[HSE06] regular Al–O bond near the interface between amorphous SiO2 and amorphous Al2O3 on top of it, 0.6 Å into the amorphous Al2O3 from interface 1, total charge 0, reaction: among the atoms of Al-O + HF, a step that breaks Al-O, Al-O, Al-F and O-H and forms Al-F, Al-F, O-H and O-H (remark: one path at one site in one model; not checked against measurements): energy of the initial state relative to the neutral site alone and HF in the gas = -0.98 eV, energy of the final state relative to the neutral site alone and HF in the gas = -0.68 eV
[HSE06] regular Si-O bond near the interface of SiO2 on Si0.75Ge0.25(001) strained to Si, 0.6 Å into the Si0.75Ge0.25 from interface 1, total charge 0, reaction: Si-O + HF → Si-F + H-O (remark: one path at one site in one model; not checked against measurements): energy of the initial state relative to the neutral site alone and HF in the gas = 0.22 eV, energy of the transition state relative to the neutral site alone and HF in the gas = 1.24 eV, energy of the final state relative to the neutral site alone and HF in the gas = 0.83 eV
[r2SCAN+rVV10] a regular Si-O bond near the interface of SiO2 on Si0.5Ge0.5(001) strained to Si, 0.6 Å into the Si0.5Ge0.5 from interface 1, total charge 0, reaction: Si-O + HF → Si-F + H-O (remark: one path at one site in one model; not checked against measurements): energy of the initial state relative to the neutral site alone and HF in the gas = -0.20 eV, energy of the transition state relative to the neutral site alone and HF in the gas = 0.82 eV, energy of the final state relative to the neutral site alone and HF in the gas = 0.41 eV